DFT results

## monoclinic ZrO2 (space group P21/c), Ge on Zr's site next to a vacancy of O, charge +1, spin 1/2, on the O site with 3 Zr at a mean 2.09 Å, about C1 symmetry, nucleus: Zr with 7 O at 2.06 to 2.28 Å, 3.72 Å from the atom with the most spin
HSE06 results
remark: this charge is never the stable one; the isotropic part is numerically unsure by about 3 MHz; the isotropic part lacks core polarization
principal ⁹¹Zr hyperfine value (smallest in size): -3.50 MHz
principal ⁹¹Zr hyperfine value (middle in size): -3.72 MHz
principal ⁹¹Zr hyperfine value (largest in size): -5.69 MHz